Calculated properties

[HSE06 on r²SCAN geometries] a-InGaZnO4 cooled at a rate of 3 × 10¹² K/s, O atom (bonded to 1 In and 3 Zn; 3.87 Å from the defect) at an O vacancy holding two H (charge +2; as one H on metal and a hydroxyl; the missing O was bonded to 3 Ga; nearest metals Ga at 1.6 Å, Ga at 2.1 Å, Ga at 2.7 Å, Ga at 2.9 Å and In at 3.4 Å) (remark: such values missed their lab check; a learned potential made the glass; includes a lasting rearrangement of the glass): quadrupole coupling C_Q of ¹⁷O = 2.50 MHz
[r²SCAN with semicore states] amorphous In-Ga-Zn-O (In:Ga:Zn = 2:2:1), O atom (bonded to 2 In and 1 Ga at 1.89 to 2.31 Å), defect-free, melt-quenched sample 1 (remark: such values missed their lab check; a learned potential made the glass): quadrupole coupling C_Q of ¹⁷O = -3.67 MHz
[HSE06 on r²SCAN geometries] amorphous In-Ga-Zn-O (In:Ga:Zn = 3:1:2), O atom (bonded to 2 In and 1 Zn; 3.47 Å from the defect) at an O vacancy holding one H (charge +1; as H on metal; the missing O was bonded to 1 In and 3 Zn; nearest metals Zn at 2.0 Å, In at 2.1 Å, Zn at 2.4 Å, Zn at 2.5 Å and Zn at 3.4 Å) (remark: such values missed their lab check; a learned potential made the glass): quadrupole coupling C_Q of ¹⁷O = 5.83 MHz
[r2SCAN] amorphous In-Ga-Zn oxide (In:Ga:Zn = 1:2:1), O atom (bonded to 1 In, 1 Ga and 1 Zn; 2.64 Å from the defect) at interstitial H (charge -1; as H on metal; nearest metals Ga at 1.7 Å, In at 2.1 Å, In at 2.4 Å, Zn at 2.8 Å and In at 3.0 Å) (remark: such values missed their lab check; a learned potential made the glass; usually not the lowest form at this charge; includes a lasting rearrangement of the glass): quadrupole coupling C_Q of ¹⁷O = 4.30 MHz, field-gradient asymmetry η = 0.29